Calculated properties

PET-OMat-S (machine-learned potential) gives BaAlNiGe2 (barium aluminum nickel germanide) (space group #22) (remark: doubtful: it relaxed to a cell whose proportions differ from the given one's by over 8%) a highest zone-centre vibration of the computed cell of 308.8 cm⁻¹ and an energy of mixing from BaAl2Ge2 and BaNi2Ge2 in the I4/mmm structure of 17.82 meV/atom.